Computed values

Task: estimate the r2SCAN result for Ru2ZrSi in Fm-3m.
Answer: computed smallest valence-to-conduction band separation at the same k-point 0.49 eV

Q: What does r2SCAN give for VNiPt in Ama2?
A: The magnetization M is 0.00 μ_B/atom.

Task: estimate the the study of adsorption in HSE06+D4 (starting from r2SCAN's structures) result for the (100) facet of Nb4C2N in I4/mmm.
Answer: adsorption energy of nitrogen from HSE06 with the D4 dispersion correction -3.11 eV

Task: estimate the HSE06 result for Na2Ca2Th3N6 in R-3m.
Answer: computed smallest valence-to-conduction band separation at the same k-point 2.54 eV and computed band gap in the presence of spin-orbit coupling 2.24 eV

Q: What does r2SCAN, quasi-harmonic to first order give for hexagonal GeO2?
A: The thermal expansion coefficient along the c axis at 300 K calculated with r2SCAN is 2.2 10⁻⁶/K.
As measured, GeO2 (tetragonal, P42/mnm) has a linear thermal expansion coefficient of 1.61 10⁻⁶/K (along c, 300 K).

Q: What does r2SCAN+rVV10 give for the (201) facet of α-As2Te3?
A: The surface energy is 0.22 J/m2.

Q: What does r2SCAN give for the (01-12) facet of Hf8CN4 in R-3m?
A: The surface energy is 1.81 J/m2.

Task: estimate the r2SCAN result for ScPt5 in Cmmm.
Answer: mean atomic volume 15.6 Å3/atom

Task: estimate the r2SCAN result for Ba4GeP4 in P-43n.
Answer: E_form -1.14 eV per atom

Q: What does r2SCAN give for Ca2TaSbO7 in Imma?
A: The E_form is -2.83 eV per atom.

Task: estimate the HSE06 result for Si2O(BO3)2 in P321.
Answer: computed band gap 7.64 eV

Q: What does r2SCAN give for ScCo4Si2 in P42/mnm?
A: The magnetization M is 0.80 μ_B/atom.

Q: What does r2SCAN give for Hf2Zr7InC8Sb in R3m?
A: The crystal elongation from the Wulff construction is 1, the area fraction of the dominant facet family in the Wulff shape is 93 % and the mean surface energy of the equilibrium morphology is 0.31 J/m2.

Task: estimate the r2SCAN result for CsCo43Ni2 in P-31m.
Answer: crystal density 8.32 g/cm3, decomposition energy (negative if stable) 67 meV per atom, cohesive energy Ec 4.57 eV per atom and electronic density of states at the Fermi level N(EF) 0.69 per eV per atom

Task: estimate the r2SCAN result for La2Mn3RhP4 in P-4m2.
Answer: bulk elastic modulus 78 GPa

Task: estimate the r2SCAN+rVV10 result for Mg2Sc2O5 in R-3m.
Answer: bulk elastic modulus 99 GPa

Task: estimate the r2SCAN result for MgIn14RuO24 in C2.
Answer: E_form -1.82 eV per atom

Task: estimate the r2SCAN result for the (100) facet of CdSc2Ga4TiO12 in P-1 (remark: with the H2O split).
Answer: H2O adsorption energy -0.67 eV

Task: estimate the r2SCAN result for a neutral nitrogen vacancy in AlZr6N4 in Cmcm (N-rich chemical potentials).
Answer: ΔEf 3.46 eV

Q: What does r2SCAN+U give for MnAl3Cr4O12 in P-1?
A: The magnetization M is 0.00 μ_B/atom.

Task: estimate the r2SCAN result for Y6N5 in C2/m.
Answer: bulk elastic modulus 138 GPa

Task: estimate the r2SCAN result for Ta2W2Co2PbSn in Pmm2.
Answer: E_form 0.19 eV per atom

Task: estimate the r2SCAN result for ZnSiTeO6 in P312.
Answer: bulk elastic modulus 165 GPa

Task: estimate the LDA result for MgRuSi in P4/nmm.
Answer: magnetization M 0.00 μ_B/atom